LC-ωPBE-D3(BJ)/SMD//B3LYP-D4 gives the aqueous reaction SiHF2(SiH3) + H2O2 → H2O + SiF2(OH)(SiH3) (undissociated molecules at 1 mol/L in pure water, no explicit solvent) (remark: checked against only a few measurements) a Gibbs energy of reaction at 25 °C of -455.2 kJ/mol.
ωB97M-V/SMD//B3LYP-D4 gives the formation of GaCl2(ONH2)(H2O) and H2O from H2O2 and GaCl2(NH2)(H2O) in aqueous solution (pure water as a continuum only, non-dissociated solutes at 1 mol/L) (remark: checked against only a few measurements) a Gibbs energy of reaction at 25 °C of -76.1 kJ/mol and an electronic energy of reaction of -95.0 kJ/mol.
PBE0-D3(BJ)/SMD//B3LYP-D4 predicts that the reaction producing GaF2(OH)(H2O) plus Ga(OH)3(H2O) from Ga(OH)2(OGaF(OH)(H2O))(H2O) and HF in aqueous medium (pure water as a continuum only, non-dissociated solutes at 1 mol/L) (remark: checked against only a few measurements; the continuum hydrates HF too weakly) has a Gibbs energy of reaction at 25 °C of 5.8 kJ/mol.
r2SCAN-D4/SMD//B3LYP-D4 gives the formation of HfF(OH)2(OOH) and Hf(OH)4 from H2O2 and Hf(OH)3(OHfF(OH)2) in an aqueous medium (pure water as a continuum only, non-dissociated solutes at 1 mol/L) (remark: checked against only a few measurements) a Gibbs energy of reaction at 25 °C of 0.0 kJ/mol.
ωB97M-V/SMD//B3LYP-D4 gives the aqueous reaction HCl + SiF(NHSiH3)3 → SiFCl(NHSiH3)2 + SiH3(NH2) (undissociated molecules at 1 mol/L in pure water, no explicit solvent) (remark: checked against only a few measurements) a Gibbs energy of reaction at 25 °C of -22.7 kJ/mol and an electronic energy of reaction of -19.7 kJ/mol.
DLPNO-CCSD(T)/CBS//B3LYP-D4 plus ωB97M-V/SMD solvation gives the formation of SiF2(OH)(OOH) and SiH3(OH) from H2O2 and SiF2(OH)(OSiH3) in aqueous solution (pure water as a continuum only, non-dissociated solutes at 1 mol/L) (remark: checked against only a few measurements) a Gibbs energy of reaction at 25 °C of 37.6 kJ/mol.
LC-ωPBE-D3(BJ)/SMD//B3LYP-D4 predicts that the reaction of H2SO4 with Si(OH)3(OB(OH)2) in aqueous solution to form S(O)2(OH)(OB(OH)2) and Si(OH)4 (pure water as a continuum only, non-dissociated solutes at 1 mol/L) (remark: checked against only a few measurements) has a Gibbs energy of reaction at 25 °C of 14.3 kJ/mol.
r2SCAN-D4/SMD//B3LYP-D4 gives the formation of SiF2(OH)2 and SiH4 from HF and SiF(OH)2(SiH3) in aqueous solution (pure water as a continuum only, non-dissociated solutes at 1 mol/L) (remark: checked against only a few measurements; the continuum hydrates HF too weakly) a Gibbs energy of reaction at 25 °C of -155.6 kJ/mol.
DLPNO-CCSD(T)/CBS//B3LYP-D4 plus ωB97M-V/SMD solvation predicts that the formation of SiF(OH)3 and Al(OH)3(H2O) from HF and Si(OH)3(OAl(OH)2(H2O)) in an aqueous medium (pure water as a continuum only, non-dissociated solutes at 1 mol/L) (remark: checked against only a few measurements; the continuum hydrates HF too weakly) has a Gibbs energy of reaction at 25 °C of -17.7 kJ/mol.
LC-ωPBE-D3(BJ)/SMD//B3LYP-D4 gives the aqueous reaction H7FO12Si8 (SMILES F[Si]12O[SiH]3O[SiH]4O[SiH]5O[SiH](O3)O[SiH](O[SiH](O5)O[SiH](O4)O1)O2) + H3PO4 → H10FO16PSi8 (SMILES O=P(O)(O)O[Si]1(F)O[SiH]2O[SiH]3O[SiH](O)O[SiH]4O[SiH](O3)O[SiH](O2)O[SiH](O4)O1) (pure water as a continuum only, non-dissociated solutes at 1 mol/L) (remark: checked against only a few measurements) a Gibbs energy of reaction at 25 °C of 27.1 kJ/mol.
PBE0-D3(BJ)/SMD//B3LYP-D4 predicts that the formation of SiF(OH)2(NH2) and Si(OH)4 from NH3 and Si(OH)3(OSiF(OH)2) in an aqueous medium (pure water as a continuum only, non-dissociated solutes at 1 mol/L) (remark: checked against only a few measurements) has a Gibbs energy of reaction at 25 °C of 40.6 kJ/mol.
r2SCAN-D4/SMD//B3LYP-D4 predicts that the formation of CH4 and Si(OH)3(OSiH3) from Si(OH)2(CH3)(OSiH3) and H2O in aqueous solution (pure water as a continuum only, non-dissociated solutes at 1 mol/L) (remark: checked against only a few measurements) has a Gibbs energy of reaction at 25 °C of -103.5 kJ/mol.
LC-ωPBE-D3(BJ)/SMD//B3LYP-D4 gives the formation of H2O and Si(OH)(GeH3)2(SiH3) from H2O2 and SiH(GeH3)2(SiH3) in aqueous solution (pure water as a continuum only, non-dissociated solutes at 1 mol/L) (remark: checked against only a few measurements) a Gibbs energy of reaction at 25 °C of -395.4 kJ/mol.
PBE0-D3(BJ)/SMD//B3LYP-D4 gives the formation of Ge(OH)2(NH2)(SiH3) and SiH4 from NH3 and Ge(OH)2(SiH3)2 in aqueous solution (pure water as a continuum only, non-dissociated solutes at 1 mol/L) (remark: checked against only a few measurements) a Gibbs energy of reaction at 25 °C of -1.2 kJ/mol.
PBE0-D3(BJ)/SMD//B3LYP-D4 predicts that the formation of CH3COOH and Ge(OH)(GeH3)3 from CH3C(O)OOH and GeH(GeH3)3 in aqueous solution (pure water as a continuum only, non-dissociated solutes at 1 mol/L) (remark: checked against only a few measurements) has a Gibbs energy of reaction at 25 °C of -344.7 kJ/mol.
ωB97M-V/C-PCM//B3LYP-D4 gives the formation of SiF(GeH3)3 and H2 from HF and SiH(GeH3)3 in aqueous solution (pure water as a continuum only, non-dissociated solutes at 1 mol/L) (remark: checked against only a few measurements) a Gibbs energy of reaction at 25 °C of -73.5 kJ/mol.
r2SCAN-D4/SMD//B3LYP-D4 gives SiF2(OSiH3)2(aq) + H3PO4(aq) → SiF2(OSiH3)(OP(O)(OH)2)(aq) + SiH3(OH)(aq) (pure water as a continuum only, non-dissociated solutes at 1 mol/L) (remark: checked against only a few measurements) a Gibbs energy of reaction at 25 °C of 22.5 kJ/mol.
DLPNO-CCSD(T)/CBS//B3LYP-D4 plus ωB97M-V/SMD solvation gives the aqueous reaction Si(OH)(CH3)3 + H3PO4 → Si(CH3)3(OP(O)(OH)2) + H2O (undissociated molecules at 1 mol/L in pure water, no explicit solvent) (remark: checked against only a few measurements) a Gibbs energy of reaction at 25 °C of -10.9 kJ/mol.
DLPNO-CCSD(T)/CBS//B3LYP-D4 plus ωB97M-V/SMD solvation gives the aqueous reaction H2O + Si(GeH3)(OSiH3)3 → Si(OH)(OSiH3)3 + GeH4 (undissociated molecules at 1 mol/L in pure water, no explicit solvent) (remark: checked against only a few measurements) a Gibbs energy of reaction at 25 °C of -107.8 kJ/mol.
ωB97M-V/C-PCM//B3LYP-D4 predicts that the aqueous reaction CH3COOH + Si(OH)(NH2)2(NHSiH3) → Si(OH)(NH2)2(OC(O)(CH3)) + SiH3(NH2) (undissociated molecules at 1 mol/L in pure water, no explicit solvent) (remark: checked against only a few measurements) has a Gibbs energy of reaction at 25 °C of -26.8 kJ/mol.
LC-ωPBE-D3(BJ)/SMD//B3LYP-D4 gives the formation of HF and Si(OH)3(OOH) from H2O2 and SiF(OH)3 in aqueous solution (pure water as a continuum only, non-dissociated solutes at 1 mol/L) (remark: checked against only a few measurements; the continuum hydrates HF too weakly) a Gibbs energy of reaction at 25 °C of 59.2 kJ/mol.
ωB97M-V/C-PCM//B3LYP-D4 gives the aqueous reaction H2O2 + H16GeSi9 (SMILES [SiH2]1[SiH]2[SiH2][SiH]3[SiH2][SiH]1[SiH2][GeH]([SiH2]2)[SiH2]3) → H2O + H16GeOSi9 (SMILES [O]1[SiH2][SiH]2[SiH2][SiH]3[SiH2][SiH]([SiH2]2)[SiH2][GeH]1[SiH2]3) (pure water as a continuum only, non-dissociated solutes at 1 mol/L) (remark: checked against only a few measurements) a Gibbs energy of reaction at 25 °C of -393.1 kJ/mol.
PBE0-D3(BJ)/SMD//B3LYP-D4 gives H3PO4(aq) + InCl2(PH2)(H2O)(aq) → P(O)(OH)2(OInCl2(H2O))(aq) + PH3(aq) (pure water as a continuum only, non-dissociated solutes at 1 mol/L) (remark: checked against only a few measurements) a Gibbs energy of reaction at 25 °C of 0.4 kJ/mol.
ωB97M-V/SMD//B3LYP-D4 predicts that the formation of SiF4 and SnH4 from HF and SiF3(SnH3) in aqueous solution (pure water as a continuum only, non-dissociated solutes at 1 mol/L) (remark: checked against only a few measurements; the continuum hydrates HF too weakly) has a Gibbs energy of reaction at 25 °C of -107.1 kJ/mol and an electronic energy of reaction of -98.9 kJ/mol.
r2SCAN-D4/SMD//B3LYP-D4 gives the formation of SiH3(CH3) and SiF2(OH)2 from H2O and SiF2(OH)(CH2SiH3) in aqueous solution (pure water as a continuum only, non-dissociated solutes at 1 mol/L) (remark: checked against only a few measurements) a Gibbs energy of reaction at 25 °C of -93.7 kJ/mol.
DLPNO-CCSD(T)/CBS//B3LYP-D4 plus ωB97M-V/SMD solvation predicts that the formation of CH3COOH and Si(OH)(SiH3)2(OSiH3) from CH3C(O)OOH and SiH(SiH3)2(OSiH3) in aqueous solution (pure water as a continuum only, non-dissociated solutes at 1 mol/L) (remark: checked against only a few measurements) has a Gibbs energy of reaction at 25 °C of -442.4 kJ/mol.
r2SCAN-D4/SMD//B3LYP-D4 gives the aqueous reaction CH3COOH + In(OH)2(PH2)(H2O) → In(OH)2(OC(O)(CH3))(H2O) + PH3 (pure water as a continuum only, non-dissociated solutes at 1 mol/L) (remark: checked against only a few measurements) a Gibbs energy of reaction at 25 °C of -0.7 kJ/mol.
ωB97M-V/C-PCM//B3LYP-D4 gives the aqueous reaction Si(OH)2(OSiH3)(C(CH3)3) + H2O → Si(OH)3(C(CH3)3) + SiH3(OH) (pure water as a continuum only, non-dissociated solutes at 1 mol/L) (remark: checked against only a few measurements) a Gibbs energy of reaction at 25 °C of 6.8 kJ/mol.
PBE0-D3(BJ)/SMD//B3LYP-D4 gives the formation of H3PO4 and SiF3(OH) from H2O and SiF3(OP(O)(OH)2) in an aqueous medium (pure water as a continuum only, non-dissociated solutes at 1 mol/L) (remark: checked against only a few measurements) a Gibbs energy of reaction at 25 °C of -24.0 kJ/mol.
ωB97M-V/C-PCM//B3LYP-D4 predicts that the aqueous-phase reaction between Si(NH2)(NHSiH3)3 and H3PO4 giving Si(NH2)(NHSiH3)2(OP(O)(OH)2) and SiH3(NH2) (pure water as a continuum only, non-dissociated solutes at 1 mol/L) (remark: checked against only a few measurements) has a Gibbs energy of reaction at 25 °C of -51.6 kJ/mol.
ωB97M-V/SMD//B3LYP-D4 gives the formation of H2O and Si(SiH3)3(OSiH3) from H2O2 and Si(SiH3)4 in aqueous solution (pure water as a continuum only, non-dissociated solutes at 1 mol/L) (remark: checked against only a few measurements) a Gibbs energy of reaction at 25 °C of -464.9 kJ/mol and an electronic energy of reaction of -478.3 kJ/mol.
PBE0-D3(BJ)/SMD//B3LYP-D4 gives the formation of Hf(NH2)4 and Hf(OH)(NH2)3 from H2O and Hf(NH2)3(NHHf(NH2)3) in an aqueous medium (pure water as a continuum only, non-dissociated solutes at 1 mol/L) (remark: checked against only a few measurements) a Gibbs energy of reaction at 25 °C of -56.2 kJ/mol.